DFT results

Q: What does r2SCAN+U give for FeVO3 [R32]?
A: The theoretical least direct gap is 0.52 eV.

Q: What does r2SCAN give for monoclinic KCaCdAlS$_4$ [Pc, no. 7]?
A: The theoretical least direct gap is 3.28 eV.

Q: What does HSE06 give for Ta9VO25 [I-4]?
A: The theoretical least direct gap is 4.23 eV, the density is 7.30 g/cm³ and the energy above competing phases is -15 meV/atom.

Task: estimate the HSE06 result for hexagonal Ba$_2$Mg$_{12}$Ge$_7$ [P$\bar{6}$, no. 174].
Answer: theoretical least direct gap 0.20 eV, theoretical band gap with spin-orbit coupling 0.10 eV, density 3.80 g/cm³ and energy above competing phases 0 meV/atom